When the reaction Zr-O-H* + Sn(NMe2)4 → Zr-O-Sn(NMe2)3* + HNMe2 (next cycle's ligand exchange; following O-H* + ZrCl4 → O-ZrCl3* + HCl and then O-ZrCl3* + H2O → O-ZrCl2(OH)* + HCl and then O-ZrCl2(OH)* + H2O → O-ZrCl(OH)2* + HCl and then O-ZrCl(OH)2* + H2O → O-Zr(OH)3* + HCl; the grafted Zr is bonded to one O and one OH of the surface) on α-cristobalite SiO2(101) with 4.9 single silanols per nm² (1.63 nm² cell) is calculated with RPBE//r2SCAN+rVV10 (remark: r2SCAN+rVV10 missed its lab check on barriers; a barrierless path may exist), the E$_{act}$ (adsorbed reactants → TS) is 0.05 eV, the relative energy of the TS (separated reactants = 0) is 0.12 eV, the reverse activation barrier E$_a$,r with respect to the adsorbed products is 0.37 eV and the overall activation energy (maximum energy increase from any state to any later state, including desorption) is 0.26 eV.